Simulation summary

At the r2SCAN + SOC + Boltzmann transport with a constant relaxation time level, Pt5ZnAs (P4/mmm, No. 123) (r2SCAN-relaxed structure) (remark: the same calculation in r2SCAN missed its lab check on Hall coefficients for a constant mean free path) shows an ordinary RH (B ∥ a, B → 0, 295 K) of 7.69 ×10⁻¹⁰ m³/C, an ordinary Hall resistivity per unit field ρH/B at 295 K for weak B along c (negative for electron-like conduction) of 2.20 ×10⁻¹⁰ m³/C and a direction-averaged ordinary low-field Hall coefficient RH at 295 K (negative for electrons) of 5.86 ×10⁻¹⁰ m³/C. At the HSE06 + Boltzmann transport with a constant relaxation time level, SrGa2H2 (P-3m1) (r2SCAN structure) (remark: the same calculation in r2SCAN missed its lab check on Hall coefficients for a constant mean free path; its Fermi surface is small, so slight doping could change this greatly; the mean Hall coefficient's sign depends on the scattering that is assumed) shows an ordinary RH (B ∥ a, B → 0, 295 K) of -63.1 ×10⁻¹⁰ m³/C, an ordinary Hall resistivity per unit field ρH/B at 295 K for weak B along c (negative for electron-like conduction) of 713 ×10⁻¹⁰ m³/C and a direction-averaged ordinary low-field Hall coefficient RH at 295 K (negative for electrons) of 196 ×10⁻¹⁰ m³/C. According to PBEsol + Boltzmann transport with a constant relaxation time, Zr2NiAs2 (P63/mmc, No. 194) (r2SCAN-relaxed structure) (remark: the same calculation in r2SCAN missed its lab check on Hall coefficients for a constant mean free path) has an ordinary RH (B ∥ a, B → 0, 295 K) of -40.0 ×10⁻¹⁰ m³/C, an ordinary Hall resistivity per unit field ρH/B at 295 K for weak B along c (negative for electron-like conduction) of -30.1 ×10⁻¹⁰ m³/C and a direction-averaged ordinary low-field Hall coefficient RH at 295 K (negative for electrons) of -36.7 ×10⁻¹⁰ m³/C. At the LAK + Boltzmann transport with a constant relaxation time level, Ba4Bi3 (I-43d, No. 220) (r2SCAN-relaxed structure) (remark: the same calculation in r2SCAN missed its lab check on Hall coefficients for a constant mean free path; without dispersion, so weakly bound layers or chains may lie too far apart) shows an ordinary RH (295 K, B → 0) of 49.5 ×10⁻¹⁰ m³/C. At the PBEsol + Boltzmann transport with a constant relaxation time level, YPtAl (Pnma) (r2SCAN structure, axes b < a < c) (remark: the same calculation in r2SCAN missed its lab check on Hall coefficients for a constant mean free path; the mean Hall coefficient's sign depends on the scattering that is assumed) shows an ordinary RH (B ∥ a, B → 0, 295 K) of 3.64 ×10⁻¹⁰ m³/C, a low-field ordinary Hall constant at 295 K for a field applied along the b direction (positive if hole-like) of 0.779 ×10⁻¹⁰ m³/C, an ordinary Hall resistivity per unit field ρH/B at 295 K for weak B along c (negative for electron-like conduction) of 4.39 ×10⁻¹⁰ m³/C and a direction-averaged ordinary low-field Hall coefficient RH at 295 K (negative for electrons) of 2.93 ×10⁻¹⁰ m³/C. At the LAK + Boltzmann transport with a constant relaxation time level, SrHgSn (P63mc, No. 186) (r2SCAN-relaxed structure) (remark: the same calculation in r2SCAN missed its lab check on Hall coefficients for a constant mean free path; its Fermi surface is small, so slight doping could change this greatly) shows an ordinary RH (B ∥ a, B → 0, 295 K) of -11.7 ×10⁻¹⁰ m³/C, an ordinary Hall resistivity per unit field ρH/B at 295 K for weak B along c (negative for electron-like conduction) of -274 ×10⁻¹⁰ m³/C and a direction-averaged ordinary low-field Hall coefficient RH at 295 K (negative for electrons) of -99.3 ×10⁻¹⁰ m³/C. At the r2SCAN + Boltzmann transport with a constant relaxation time level, ZrSn2 (Fddd, No. 70) (structure optimized with r2SCAN, axes chosen so that c > b > a) (remark: this method missed its lab check on Hall coefficients for a constant mean free path; the mean Hall coefficient's sign depends on the scattering that is assumed) shows an ordinary RH (B ∥ a, B → 0, 295 K) of -1.09 ×10⁻¹⁰ m³/C, a low-field ordinary Hall constant at 295 K for a field applied along the b direction (positive if hole-like) of -1.62 ×10⁻¹⁰ m³/C, an ordinary Hall resistivity per unit field ρH/B at 295 K for weak B along c (negative for electron-like conduction) of -1.79 ×10⁻¹⁰ m³/C and a direction-averaged ordinary low-field Hall coefficient RH at 295 K (negative for electrons) of -1.50 ×10⁻¹⁰ m³/C. At the r2SCAN + Boltzmann transport with a constant mean free path level, YNiAl2 (Cmcm) (r2SCAN structure, axes a < c < b) (remark: this method missed its lab check; a component's sign depends on the scattering that is assumed; so anisotropic that a polycrystal's value can lie far from the mean) shows an ordinary RH (B ∥ a, B → 0, 295 K) of -0.756 ×10⁻¹⁰ m³/C, a low-field ordinary Hall constant at 295 K for a field applied along the b direction (positive if hole-like) of 4.82 ×10⁻¹⁰ m³/C, an ordinary Hall resistivity per unit field ρH/B at 295 K for weak B along c (negative for electron-like conduction) of 3.02 ×10⁻¹⁰ m³/C and a direction-averaged ordinary low-field Hall coefficient RH at 295 K (negative for electrons) of 2.36 ×10⁻¹⁰ m³/C. According to r2SCAN + SOC + Boltzmann transport with a constant relaxation time, ZrRhGa (P-62m, No. 189) (r2SCAN-relaxed structure) (remark: the same calculation in r2SCAN missed its lab check on Hall coefficients for a constant mean free path; so anisotropic that a polycrystal's value can lie far from the mean) has an ordinary RH (B ∥ a, B → 0, 295 K) of -1.94 ×10⁻¹⁰ m³/C, an ordinary Hall resistivity per unit field ρH/B at 295 K for weak B along c (negative for electron-like conduction) of 4.50 ×10⁻¹⁰ m³/C and a direction-averaged ordinary low-field Hall coefficient RH at 295 K (negative for electrons) of 0.206 ×10⁻¹⁰ m³/C. At the PBEsol + Boltzmann transport with a constant relaxation time level, LaPd2Si2 (I4/mmm) (r2SCAN structure) (remark: the same calculation in r2SCAN missed its lab check on Hall coefficients for a constant mean free path) shows an ordinary RH (B ∥ a, B → 0, 295 K) of 1.47 ×10⁻¹⁰ m³/C, an ordinary Hall resistivity per unit field ρH/B at 295 K for weak B along c (negative for electron-like conduction) of -2.24 ×10⁻¹⁰ m³/C and a direction-averaged ordinary low-field Hall coefficient RH at 295 K (negative for electrons) of 0.236 ×10⁻¹⁰ m³/C. At the r2SCAN + SOC + Boltzmann transport with a constant mean free path level, Y2B3C2 (Cmmm, No. 65) (DFT-r2SCAN optimised structure, a0 < c0 < b0) (remark: the same calculation in r2SCAN missed its lab check; a component's sign depends on the scattering that is assumed) shows an ordinary RH (B ∥ a, B → 0, 295 K) of -0.467 ×10⁻¹⁰ m³/C, a low-field ordinary Hall constant at 295 K for a field applied along the b direction (positive if hole-like) of -1.49 ×10⁻¹⁰ m³/C, an ordinary Hall resistivity per unit field ρH/B at 295 K for weak B along c (negative for electron-like conduction) of 2.52 ×10⁻¹⁰ m³/C and a direction-averaged ordinary low-field Hall coefficient RH at 295 K (negative for electrons) of 0.188 ×10⁻¹⁰ m³/C. According to r2SCAN + Boltzmann transport with a constant mean free path, CaAu5 (F-43m, No. 216) (r2SCAN-relaxed structure) (remark: this method missed its lab check) has an ordinary RH (295 K, B → 0) of -1.21 ×10⁻¹⁰ m³/C. At the r2SCAN + Boltzmann transport with a constant mean free path level, NiRhP (P4/nmm, No. 129) (r2SCAN-relaxed structure) (remark: this method missed its lab check; a component's sign depends on the scattering that is assumed; the bands' parts of the mean Hall coefficient nearly cancel, so unequal scattering could change even its sign) shows an ordinary RH (B ∥ a, B → 0, 295 K) of -2.43 ×10⁻¹⁰ m³/C, an ordinary Hall resistivity per unit field ρH/B at 295 K for weak B along c (negative for electron-like conduction) of 1.32 ×10⁻¹⁰ m³/C and a direction-averaged ordinary low-field Hall coefficient RH at 295 K (negative for electrons) of -1.18 ×10⁻¹⁰ m³/C. At the LAK + Boltzmann transport with a constant mean free path level, YCuSb2 (P4/nmm, No. 129) (r2SCAN-relaxed structure) (remark: the same calculation in r2SCAN missed its lab check; the mean Hall coefficient's sign depends on the scattering that is assumed; so anisotropic that a polycrystal's value can lie far from the mean) shows an ordinary RH (B ∥ a, B → 0, 295 K) of 2.26 ×10⁻¹⁰ m³/C, an ordinary Hall resistivity per unit field ρH/B at 295 K for weak B along c (negative for electron-like conduction) of 3.69 ×10⁻¹⁰ m³/C and a direction-averaged ordinary low-field Hall coefficient RH at 295 K (negative for electrons) of 2.74 ×10⁻¹⁰ m³/C. According to r2SCAN + SOC + Boltzmann transport with a constant mean free path, rocksalt ZrP (r2SCAN-relaxed structure) (remark: the same calculation in r2SCAN missed its lab check) has an ordinary RH (295 K, B → 0) of -1.85 ×10⁻¹⁰ m³/C. According to r2SCAN + Boltzmann transport with electron-phonon scattering, ZrGa2 (Cmmm, No. 65) (a < c < b) (remark: this method missed its lab check on Hall coefficients for a constant mean free path) has an ordinary RH (B ∥ a, B → 0, 295 K) of -2.35 ×10⁻¹⁰ m³/C, a low-field ordinary Hall constant at 295 K for a field applied along the b direction (positive if hole-like) of 3.95 ×10⁻¹⁰ m³/C, an ordinary Hall resistivity per unit field ρH/B at 295 K for weak B along c (negative for electron-like conduction) of 3.01 ×10⁻¹⁰ m³/C, a direction-averaged ordinary low-field Hall coefficient RH at 295 K (negative for electrons) of 1.54 ×10⁻¹⁰ m³/C and a phonon-limited μH at 295 K (from directional averages) of 7.5 cm2/V·s. According to LAK + Boltzmann transport with a constant mean free path, Pd5SnP (P4/mmm) (r2SCAN structure) (remark: the same calculation in r2SCAN missed its lab check; the mean Hall coefficient's sign depends on the scattering that is assumed) has an ordinary RH (B ∥ a, B → 0, 295 K) of -0.839 ×10⁻¹⁰ m³/C, an ordinary Hall resistivity per unit field ρH/B at 295 K for weak B along c (negative for electron-like conduction) of -2.89 ×10⁻¹⁰ m³/C and a direction-averaged ordinary low-field Hall coefficient RH at 295 K (negative for electrons) of -1.52 ×10⁻¹⁰ m³/C. According to LAK + Boltzmann transport with a constant relaxation time, rammelsbergite (NiAs2) (r2SCAN-optimized geometry with lattice parameters c < a < b) (remark: the same calculation in r2SCAN missed its lab check on Hall coefficients for a constant mean free path; the mean Hall coefficient's sign depends on the scattering that is assumed) has an ordinary RH (B ∥ a, B → 0, 295 K) of 3.82 ×10⁻¹⁰ m³/C, a low-field ordinary Hall constant at 295 K for a field applied along the b direction (positive if hole-like) of 2.08 ×10⁻¹⁰ m³/C, an ordinary Hall resistivity per unit field ρH/B at 295 K for weak B along c (negative for electron-like conduction) of -3.48 ×10⁻¹⁰ m³/C and a direction-averaged ordinary low-field Hall coefficient RH at 295 K (negative for electrons) of 0.807 ×10⁻¹⁰ m³/C. At the PBEsol + Boltzmann transport with a constant relaxation time level, BaGe3 (P63/mmc, No. 194) (r2SCAN-relaxed structure) (remark: the same calculation in r2SCAN missed its lab check on Hall coefficients for a constant mean free path; so anisotropic that a polycrystal's value can lie far from the mean) shows an ordinary RH (B ∥ a, B → 0, 295 K) of -0.817 ×10⁻¹⁰ m³/C, an ordinary Hall resistivity per unit field ρH/B at 295 K for weak B along c (negative for electron-like conduction) of -20.8 ×10⁻¹⁰ m³/C and a direction-averaged ordinary low-field Hall coefficient RH at 295 K (negative for electrons) of -7.47 ×10⁻¹⁰ m³/C. At the RPBE + Boltzmann transport with electron-phonon scattering level, BaPd (Cmcm, No. 63) (a < c < b) (remark: the same calculation in r2SCAN missed its lab check on Hall coefficients for a constant mean free path; so anisotropic that a polycrystal's value can lie far from the mean; may not be converged; the functionals disagree on the Hall coefficient's sign) shows an ordinary RH (B ∥ a, B → 0, 295 K) of 56.1 ×10⁻¹⁰ m³/C, a low-field ordinary Hall constant at 295 K for a field applied along the b direction (positive if hole-like) of -128 ×10⁻¹⁰ m³/C, an ordinary Hall resistivity per unit field ρH/B at 295 K for weak B along c (negative for electron-like conduction) of -269 ×10⁻¹⁰ m³/C, a direction-averaged ordinary low-field Hall coefficient RH at 295 K (negative for electrons) of -114 ×10⁻¹⁰ m³/C and a phonon-limited μH at 295 K (from directional averages) of 270 cm2/V·s. At the LAK + Boltzmann transport with a constant relaxation time level, LuRu2Si2 (I4/mmm) (r2SCAN structure) (remark: the same calculation in r2SCAN missed its lab check on Hall coefficients for a constant mean free path) shows an ordinary RH (B ∥ a, B → 0, 295 K) of 1.95 ×10⁻¹⁰ m³/C, an ordinary Hall resistivity per unit field ρH/B at 295 K for weak B along c (negative for electron-like conduction) of 1.14 ×10⁻¹⁰ m³/C and a direction-averaged ordinary low-field Hall coefficient RH at 295 K (negative for electrons) of 1.68 ×10⁻¹⁰ m³/C. According to LAK + Boltzmann transport with a constant mean free path, LuNi (Pnma, No. 62) (structure optimized with r2SCAN, axes chosen so that a > c > b) (remark: the same calculation in r2SCAN missed its lab check; a component's sign depends on the scattering that is assumed; so anisotropic that a polycrystal's value can lie far from the mean) has an ordinary RH (B ∥ a, B → 0, 295 K) of 0.077 ×10⁻¹⁰ m³/C, a low-field ordinary Hall constant at 295 K for a field applied along the b direction (positive if hole-like) of 0.312 ×10⁻¹⁰ m³/C, an ordinary Hall resistivity per unit field ρH/B at 295 K for weak B along c (negative for electron-like conduction) of 1.40 ×10⁻¹⁰ m³/C and a direction-averaged ordinary low-field Hall coefficient RH at 295 K (negative for electrons) of 0.595 ×10⁻¹⁰ m³/C. According to LAK + Boltzmann transport with a constant mean free path, SrAs3 (C2/m, No. 12) (r²SCAN geometry, cell setting with c < b < a) (remark: the same calculation in r2SCAN missed its lab check; without dispersion, so weakly bound layers or chains may lie too far apart; its Fermi surface is small, so slight doping could change this greatly; the mean Hall coefficient's sign depends on the scattering that is assumed; so anisotropic that a polycrystal's value can lie far from the mean) has a direction-averaged ordinary low-field Hall coefficient RH at 295 K (negative for electrons) of -604 ×10⁻¹⁰ m³/C. According to r2SCAN + Boltzmann transport with a constant mean free path, Ba7Al4Ge9 (Fmm2) (r2SCAN structure, axes c < a < b) (remark: this method missed its lab check; the bands' parts of the mean Hall coefficient nearly cancel, so unequal scattering could change even its sign; so anisotropic that a polycrystal's value can lie far from the mean) has an ordinary RH (B ∥ a, B → 0, 295 K) of 13.8 ×10⁻¹⁰ m³/C, a low-field ordinary Hall constant at 295 K for a field applied along the b direction (positive if hole-like) of 3.20 ×10⁻¹⁰ m³/C, an ordinary Hall resistivity per unit field ρH/B at 295 K for weak B along c (negative for electron-like conduction) of -29.8 ×10⁻¹⁰ m³/C and a direction-averaged ordinary low-field Hall coefficient RH at 295 K (negative for electrons) of -4.26 ×10⁻¹⁰ m³/C.